Computed values

| formula | symmetry | system | functional | remark | result | lab value |
|---|---|---|---|---|---|---|
| Ca3TeO6 | R-3 | - | G₀W₀@r²SCAN | - | bandgap calculated with G0W0 6.04 eV | - |
| N6 Ta1 Y5 | C2/m, monoclinic | - | PBEsol | - | net spin moment 0.0 μB/atom | - |
| N6 Y5 Zr1 | P6_3/mmc, hexagonal | - | r2SCAN | - | shear modulus 126 GPa; tensile modulus 307 GPa | - |
| Ni3 Sc1 | P-4m2, tetragonal | (102) slab | r2SCAN | - | surface energy γ 2.0 J m-2 | - |
| Sm2Mg2NiCuBi4 | Pmm2 | - | HSE06+D3 | 4f moments left out | net spin moment 0.0 μB/atom | - |
| Ti3C | P-3m1 | (10-16) surface | r2SCAN | - | surface energy γ 2.0 J m-2 | - |
| Ir4 Si5 | P2_1/m, monoclinic | - | r2SCAN | - | average volume per atom 14 Å^3/atom | - |
| Ca3 Cu1 Ga2 P3 S1 | R3m, rhombohedral | - | r²SCANh | - | formation energy -1.2 eV per atom | - |
| Pd16 Zn7 Zr6 | Fm-3m, cubic | - | r2SCAN | - | shear modulus 44 GPa; tensile modulus 120 GPa | - |
| Mn2Pd5I | P-4m2 | (001) surface, slab: large | RPBE | - | E_ads(H) from RPBE 0.16 eV | - |
| Ge6 Sb1 Sc3 Te12 | P-1, triclinic | - | r²SCAN+rVV10 | - | formation energy -0.5 eV per atom | - |
| silicon | C2/m, monoclinic | - | r2SCAN | - | area-weighted mean surface energy from the Wulff construction 0.78 J m-2; dominant facet family's share of the equilibrium crystal shape (ECS) area 60 %; equilibrium crystal shape (ECS) flatness 3.06; Wulff shape elongation 1.02; sphericity (Wulff construction) 0.73; energy of formation for a particle 5 nanometres in size 0.249 eV per atom | Si (Fd-3m): surface energy 1.23 J/m² ({111} implied) |
| As3 B1 O6 | P2_1, monoclinic | - | r²SCAN+rVV10 | - | stabilization energy due to electron self-trapping 0.81 eV; self-trapped electron level depth 3.21 eV; EST (electron localised on a metal or metalloid) 0.81 eV | - |
| Co3 Ga2 | P4/mmm, tetragonal | (110) slab | the study of adsorption in BEEF-vdW (on RPBE's structures) | - | BEEF-vdW error estimate for E_ads(O) 0.19 eV | - |
| Ti15SiO32 | I-4m2 | (101) surface, on: cation | r²SCAN+U | - | ΔE_ads(H2O) at a metal/metalloid cation site -0.99 eV; ΔE_ads(NH3) at a metal/metalloid cation site -1.24 eV; relative energy of adsorption ΔEad(H2O) − ΔEad(NH3) at a surface metal or metalloid ion 0.25 eV | - |
| HgBe3Br6 | R-3 | - | r²SCAN+rVV10 | - | crystal density 4.16 g/cc; decomposition energy (negative if stable) 62 meV/atom; cohesion energy 3.09 eV per atom | - |
| Lu1 O3 Y1 | R-3, rhombohedral | - | r2SCAN | - | crystal density 7.32 g/cc; decomposition energy (negative if stable) 47 meV/atom; cohesion energy 7.18 eV per atom | - |
| Ba1 Bi1 In1 O6 W1 | P2_1/m, monoclinic | - | r2SCAN | - | crystal density 7.84 g/cc; decomposition energy (negative if stable) 199 meV/atom; cohesion energy 5.27 eV per atom | - |
| Cu1 Mg4 O5 | C2/m, monoclinic | (103) slab | r²SCAN+U | - | surface energy γ 1.0 J m-2 | - |
| BaSrAlTaO6 | F-43m | neutral O vacancy | HSEsol | - | ΔM_tot per vacancy 0.00 μB | - |
| Hf1 In5 Ti1 | Cmmm, orthorhombic | - | r2SCAN | - | formation energy -0.2 eV per atom | - |
| Bi2 Mg5 Te2 | P-4m2, tetragonal | - | HSE06 | - | theoretical energy band gap 1.3 eV | - |
| ilmenite nickel titanate | - | (10-14) slab, on: cation | r²SCAN+U | - | ΔE_ads(NH3) at a metal/metalloid cation site -1.20 eV | - |
| CuMgInTe3 | Cm | - | r²SCAN+rVV10 | - | crystal density 5.22 g/cc; decomposition energy (negative if stable) 27 meV/atom; cohesion energy 3.22 eV per atom | - |
| O2 Pd1 Sc1 | R-3m, rhombohedral | - | r2SCAN | - | bulk modulus B0 156 GPa | - |
| Ag1 Ca1 F1 S1 | Pccm, orthorhombic | - | r²SCAN+rVV10 | - | net spin moment 0.0 μB/atom | - |
| LiNbO2 | P63/mmc | neutral Nb vacancy, Nb-rich | r2SCAN | - | formation enthalpy 3.8 eV | - |
| Hf1 S5 Y2 | Pnma, orthorhombic | - | r²SCAN+rVV10 | - | Eb (hydrogenic donor) 37.6 meV; donor Bohr radius 10.9 Å; ε_static (point-charge screening) 17.5 | - |
| ScMnCo | Imma | (001) surface | r2SCAN | - | surface energy γ 1.9 J m-2 | - |
| Lu2Sn2S5 | P-3m1 | - | HSE06+D3 | - | theoretical direct band gap 0.92 eV; theoretical band-gap energy (incl. SOC) 0.85 eV; crystal density 5.91 g/cc; decomposition energy (negative if stable) 138 meV/atom | - |
| F7 Hf1 Tl1 | P2_1, monoclinic | - | r2SCAN | - | formation energy -3.1 eV per atom | - |
| Hf2 O9 Rb1 Y3 | P2_1, monoclinic | - | r²SCAN+rVV10 | - | formation energy -3.7 eV per atom | - |